NV defect (q = −1) in (+0.8, +0.8, 0)%-strained diamond with a single Si in a side position (0.7% of C as C-13, 4.7% of Si as Si-29) by our DFT code (PBE, 216 sites) and PyCCE → number of nuclear memory qubits per defect 0.272, free-induction decay time T2* 2.60 µs, T2^Hahn 1.41 ms
NV⁻ (cap: Ge+Ge) in 3C-SiC (¹³C: 0.9%, ²⁹Si: 0.9%) at strain ε = (0, +0.6, 0)% by VASP (HSE06) and PyCCE → number of nuclear memory qubits per defect 0.198, free-induction decay time T2* 5.19 µs, T2^Hahn 3.10 ms